compound	symmetry	method	result
LaCoCuAl5	Imm2	r²SCAN	states at the Fermi level 0.37 per eV per atom
CaAu6Zn2	P6/mmm	r²SCAN	interband ε2 (0.5 eV) 48; interband ε2 (0.75 eV) 17; interband ε2 (1 eV) 14; interband ε2 (1.25 eV) 16; interband ε2 (1.5 eV) 15; interband ε2 (2 eV) 14
In3SbSe2	I4/mmm	r2SCAN+rVV10	electrons per atom (filled shells, In 5s) 1.3; band centre from the Fermi level (filled shells, In 5s) -4.99 eV; electrons per atom (filled shells, In 5p) 1.5; electrons per atom (filled shells, Sb 5s) 1.5; band centre from the Fermi level (filled shells, Sb 5s) -9.41 eV; electrons per atom (filled shells, Sb 5p) 3.4
MgO	Ibam	r²SCAN	electron density of states mass 0.41 m_e; effective density of conduction states at 300 K 6.6e+18 per cm³; distance to the next conduction band 1.67 eV; hole mass 1.1 m_e; hole density of states mass 1.3 m_e; effective density of valence states at 300 K 3.8e+19 per cm³
CaAu2Al3	C2/m	r²SCAN	plasma frequency 4.57 eV; rms Fermi velocity 6.74 ×10⁵ m/s; resistivity times mean free path 17.3 ×10⁻¹⁶ Ω m²; lowest plasma frequency 3.47 eV; highest plasma frequency 5.94 eV; resistivity times mean free path along best axis 11.0 ×10⁻¹⁶ Ω m²
VW6Mo5	Immm	r²SCAN	mean Bader basin volume (V) 10.2 Å³; mean Bader basin volume (W) 16.9 Å³; mean Bader basin volume (Mo) 15.0 Å³
C4H4BrKN2O3	P21/c	r2SCAN+rVV10	nearest neighbours (N–H) 1.03 Å; nearest neighbours (C–H) 1.09 Å; nearest neighbours (C–O) 1.22 Å; nearest neighbours (H–Br) 2.24 Å; nearest neighbours (K–O) 2.69 Å
K7CaY2B15O30	R32	r²SCAN	mean Bader charge (K) 0.89 e; mean Bader charge (Ca) 1.65 e; mean Bader charge (Y) 2.33 e; mean Bader charge (B) 2.42 e; mean Bader charge (O) -1.63 e